We ran LAK on r2SCAN geometries on an O atom (neighbours Ga at 1.84 Å (which has 4 O), Zn at 2.05 Å (5 O), In at 2.07 Å (3 O); 3.35 Å from the defect) at an O vacancy with one H 2.5 Å away (charge 0; as H on metal; the missing O was bonded to 1 In, 1 Ga and 1 Zn; the metals nearest to the vacant site are In at 2.0 Å, Zn at 2.2 Å, In at 2.6 Å, Ga at 3.1 Å and Zn at 3.1 Å) in low-density non-crystalline InGaZnO4 (mass density 5.24 g/cm³) (remark: a learned potential made the glass; this form is never the stable one in HSE06) and found that its net s spin on the atom (in its PAW sphere) is 0.005 electrons and its net p spin on the atom (in its PAW sphere) is 0.049 electrons. When atomic I adsorbed on Si-terminated MnP-type RhSi(011) (axes b < a < c) precovered with 8.8 I per nm² (surface cell area 1.58 nm²) is calculated with r2SCAN+rVV10//rev-vdW-DF2 (remark: the same calculation in rev-vdW-DF2 missed its lab check on clean surfaces; the layer rearranges into a higher form than its reference, and a lower one may exist), the adsorption energy (negative if bound) is -0.90 eV and the change in adsorption energy from the clean surface (positive if weaker) is 1.69 eV. We ran RPBE//rev-vdW-DF2 on the reaction Mo(C6H6)2* → Mo(C6H6)* + C6H6* on Si-terminated tetragonal MoSi2(112) precovered with 4.8 CH3 per nm² (1.65 nm² cell) (remark: the barrier may be too high, as the path starts above the reactants' lowest state; the layer rearranges into a higher form than its reference, and a lower one may exist; the path may rise further; only an estimate, as no saddle converged; the reactant is unbound in this method, so this means little) and found that its activation barrier from the adsorbed reactant is 2.33 eV. When an O vacancy decorated with H and F near the interface of amorphous SiO2 on amorphous InGaZnO4 (d_int = 0.3 Å (in a-SiO2, from interface #1)) is calculated with HISS (remark: one site in one model; a nearby site is lower; a lower state of another sort isn't counted; not checked against measurements), the passivation reaction energy (negative if exothermic) exchanging atoms with H2 molecules and F2 molecules (Fermi level at mid-gap of amorphous InGaZnO4) is -6.12 eV and the passivation reaction energy (negative if exothermic) from HF (Fermi level at mid-gap of amorphous InGaZnO4) is -3.08 eV.